Computed values

Compound, Space group, Case, Method, Remark, Result, experiment
SrTiO3 (strontium titanium trioxide), R-3c, -, DFT-PBEsol, -, calculated smallest direct gap 2.002 eV, "SrTiO3 (cubic perovskite, Pm-3m): smallest direct gap 3.75 eV"
PdCr2Te4, C2/m, lattice fixed to that of PdTi2Te4, PBEsol+DMFT, -, largest lasting moment of a d shell in the paramagnet 3.203 μB; largest instantaneous moment of a d shell 3.457 μB, -
Sc4PdPtAl2, Pmm2, on the lattice of Y4PdPtAl2, DFT-r2SCAN, -, density of states within about 0.2 eV of the Fermi level 0.982 states/eV per atom, -
CuAg2Sn4, C2/m, -, DFT-r2SCAN, -, formation energy 0.09 eV per atom, -
MnCoTiSi2, I-4m2, -, MACE-MPA-0 (machine-learned potential), -, lowest optical phonon at the zone centre (negative if imaginary) 174.1 cm⁻¹, -
FeNbGe2, Pmmn, uudd state, OFR2, -, net magnetic moment 0.00 μB per atom, -
B4N2PSb, Cm, -, GFN1-xTB (tight binding), -, calculated band gap 0.00 eV, -
Ti4MnAu3, P4/mmm, -, r²SCAN+rVV10, -, calculated band gap 0.00 eV, -
C10H6Te2, P-1, biaxially strained by -3.6% in the (001) plane, M06-HF, -, calculated band gap 7.74 eV, -
FePtSe4, P21/c, on the lattice of FeNiSe4, WC, -, calculated band gap 0.00 eV, -
BaVAsO6, P-31m, -, MS0, -, mean electron effective mass 1.66 electron masses, -
Na2NbVS4, P-6m2, -, DFT-PBEsol, -, hole mass (harmonic mean over directions) 0.874 m_e; shear modulus (Hill average) 53.41 GPa; Young's modulus (Hill average) 131.8 GPa; elastic constant C11 170.3 GPa; elastic constant C12 50.34 GPa, -
CuZrF6 (copper(II) hexafluorozirconate), I4/m, -, DFT-PBEsol, -, formation energy -2.87 eV per atom, -
CaMg2Ge2, I4/mmm, -, DFT-PBEsol, -, formation energy -0.44 eV per atom, -
V5Zn2Al, I4/mmm, -, DFT (LDA), -, density of states within about 0.2 eV of the Fermi level 0.953 states/eV per atom, -
WReTe4, Cmm2, -, DFT (LDA), doubtful: it includes the strain energy of another functional's geometry, formation energy 0.03 eV per atom, -
Pb4Se3Te, -, ultrathin sheet, DFT (LDA), -, calculated smallest direct gap 1.024 eV, -
Zr2NbRh2, Immm, lattice fixed to that of Zr2NbCo2, DFT-r2SCAN, -, elastic Debye temperature 303.6 K, -
UPtGa5, P4/mmm, -, DFT-r2SCAN, not the ground state; doubtful, net magnetic moment 0.15 μB per atom, -
ScV2O6, C2/m, -, DFT-r2SCAN, -, volume 13.4 Å³ per atom, -
Pb2Sn2S3Te, Pmm2, -2.4% axial strain in the [100] direction, PET-OMat-S (machine-learned potential), -, volume 28.3 Å³ per atom, -
Li2RaTiSe4, I-42m, -, DFT-PBEsol, -, elastic Debye temperature 188.7 K, -
MgTi2TaO6, R3, biaxially strained by -1.6% in the (0001) plane, DFT-r2SCAN, -, strain normal to the (0001) plane 1.859 %, -
ZnSn2Se3, I4/mmm, -, PET-OMat-S (machine-learned potential), -, formation energy -0.39 eV per atom, -